Compound  Symmetry  System  Functional  Remark  Result  measured
AgCd₂GaTe₄  Pm, No. 6  -  DFT (PBEsol)  -  G_H 13.01 GPa; Young's modulus (Voigt–Reuss–Hill average) 35.46 GPa; Poisson's ratio (Hill) 0.363; isotropic aggregate V_P 3.204 km/s; transverse sound velocity v_t of the polycrystalline aggregate 1.485 km/s; θ_D from the mean sound velocity 156.7 K  -
WRh₃  P6₃/mmc, No. 194  Sr dopant on a Rh site, 8.33% Sr-doped  DFT (PBEsol)  -  electronic DOS in a window of about ±0.4 eV centered on the Fermi energy 0.777 states/eV per atom  -
CdPd₃O₄  Pm3̄n, No. 223  neutral native Cd interstitial, 32-site supercell  HSE06 hybrid DFT  -  electronic DOS in a window of about ±0.4 eV centered on the Fermi energy 0.033 states/eV per atom  -
TaNbNi₈Al₂  P4̄m2, No. 115  -  r2SCAN+rVV10  -  electronic DOS in a window of about ±0.4 eV centered on the Fermi energy 0.793 states/eV per atom; enthalpy of mixing ΔH_mix from the F4̄3m end members NbNi₄Al and TaNi₄Al -0.263 meV atom⁻¹  -
Rb₂NaTlF₆  Fm3̄m, No. 225  Pb dopant on a Tl site, on 1 of 4 sublattice sites  GW (G₀W₀@r2SCAN)  -  computed HOMO-LUMO energy gap ΔE_HL 3.180 eV  -
Zr₃GeO  Cmcm, No. 63  (110) slab, 13.4 Å thin film  vdW-DF2  doubtful: it includes the strain energy of another functional's geometry  surface energy γ 1.45 J m-2  -
Ga₃NPAs  Imm2, No. 44  (010) slab, 7.4 Å thin film  MS2  doubtful: it includes the strain energy of another functional's geometry  surface energy γ 0.69 J m-2  -
ZrP₂O₆F₂  P3̄, No. 147  neutral native F interstitial, 33-site supercell  r2SCAN meta-GGA  -  highest spin moment of any atom 0.105 Bohr magnetons  -
Zr₂In  P6₃/mmc, No. 194  (101̄0) slab, 8.7 Å thin film  DFT (PBEsol)  -  E_vac − E_F 3.91 eV  -
In₇P₆Sb  P1, No. 1  neutral P vacancy (site 6 of 6), vs. pure elements, 28 atoms/cell  MACE-MPA-0 (machine-learned potential)  -  E_form 1.95 eV  -
Os4SiGe3  R3  -  HSEsol  -  computed bandgap energy 0.96 eV  -
YAP (YAlO₃)  -  (001) slab, 7.7 Å thin film  DFT (PBEsol)  -  computed bandgap energy 3.52 eV  -
weberite-type Ag₂ZnAlF₇  -  Cd dopant on an Ag site (8-fold site), on 1 of 8 sublattice sites  r2SCAN meta-GGA  -  computed largest gap near E_F 1.976 eV; computed HOMO-LUMO energy gap ΔE_HL 0.000 eV  -
Mn₃SnGe₂  P6/mmm, No. 191  Al dopant on a Sn site, on 1 of 6 sublattice sites  AM05  doubtful: it includes the strain energy of another functional's geometry  ΔE_sub 0.25 eV  -
HfZr₃N₄  P4/mmm, No. 123  (110) slab, 6.8 Å thin film  r2SCAN+SOC  -  electronic DOS in a window of about ±0.2 eV centered on the Fermi energy 0.315 states/eV per atom  -
stannite Cu₂HgSiTe₄  -  Ru dopant on a Si site, on 1 of 5 sublattice sites  SevenNet-l3i5 (machine-learned potential)  -  ΔE_sub 0.98 eV  -
Sn4S3SeTe4  Cm  -  DFT-LDA  -  electronic DOS in a window of about ±0.4 eV centered on the Fermi energy 0.414 states/eV per atom  -
TaW2S6  Cm  neutral S vacancy (site 2 of 6), 27-atom cell  rVV10  -  electronic DOS in a window of about ±0.4 eV centered on the Fermi energy 0.361 states/eV per atom  -
MoFe2Pt3  P4/mmm  -  PET-OMat-S (machine-learned potential)  -  elastic stiffness coefficient c44 118.4 GPa; Poisson's ratio (Hill) 0.291; isotropic aggregate V_P 4.751 km/s; transverse sound velocity v_t of the polycrystalline aggregate 2.580 km/s; θ_D from the mean sound velocity 351.7 K  -
HgSnSe  P3m1, No. 156  -  DFT (PBEsol)  without LO-TO splitting  top zone-centre optical mode 131 cm-1  -
orthorhombic BeSiN2  Pna21  (100) surface, 7.5 Å film  MACE-MPA-0 (machine-learned potential)  -  surface energy γ 2.44 J m-2  -
HfAuIn  I4/mmm, No. 139  -  SOGGA  doubtful: it includes the strain energy of another functional's geometry  heat of formation -0.36 eV/atom  -
Ta₄WRu  P4/mmm, No. 123  (110) slab, 4.5 Å thin film  HSE06 hybrid DFT  -  E_vac − E_F 4.53 eV  -
NbRhNi  Amm2, No. 38  -  HSE06 hybrid DFT  -  electronic DOS in a window of about ±0.4 eV centered on the Fermi energy 0.404 states/eV per atom  -
TiRuSi  Pnma  (010) surface, 7.9 Å film  mTASK  -  computed bandgap energy 0.00 eV  -
CoAuSn₆  R3̄, No. 148  -  PET-OMat-S (machine-learned potential)  -  heat of formation -0.03 eV/atom  -
Mg4Rh3Cu  I4/mmm  (100) surface, 8.7 Å film  r2SCAN+rVV10  -  electronic DOS in a window of about ±0.2 eV centered on the Fermi energy 0.379 states/eV per atom  -
BaTiO3  P21/m  (001) surface, 6.3 Å film  r2SCAN+rVV10+SOC  -  electron affinity χ 1.08 eV  BaTiO3 (phase not stated): electron affinity 3.82 eV (conduction band minimum relative to vacuum)
Cs₄IrSO₃  Cm, No. 8  -  r2SCAN meta-GGA  -  transverse sound velocity v_t of the polycrystalline aggregate 1.299 km/s; θ_D from the mean sound velocity 141.0 K  -
Cr₄Sn  I4/m, No. 87  -  r2SCAN meta-GGA  -  electronic DOS in a window of about ±0.4 eV centered on the Fermi energy 0.657 states/eV per atom  -
Bi₃SbS₂Te₄  Pm, No. 6  sheet, layer number N = 1  HISS  -  computed bandgap energy 1.19 eV  -
LaNi₂In  R3̄m, No. 166  -  SevenNet-0 (machine-learned potential)  -  G_H 24.39 GPa; Young's modulus (Voigt–Reuss–Hill average) 65.46 GPa; elastic stiffness coefficient c11 124.5 GPa; elastic stiffness coefficient c12 69.30 GPa; elastic stiffness coefficient c13 45.80 GPa; elastic stiffness coefficient c33 79.17 GPa  -